Simulation summary

Formula	System	Functional	Remark	¹³⁹La Fermi contact hyperfine coupling [MHz]	Anisotropic ¹³⁹La hyperfine coupling constant b (A∥ = a + 2b) [MHz]
hexagonal lanthanum sesquioxide	pair made of Zr substituting for La and Hf substituting for La, charge +1, spin 1/2, about Cs symmetry, nucleus: La with 7 O at 2.38 to 2.89 Å, 3.49 Å from the atom with the most spin, mean of 2 alike	PBEsol on HSE06 geometries	this charge is never the stable one; the isotropic part lacks core polarization	28.4	6.11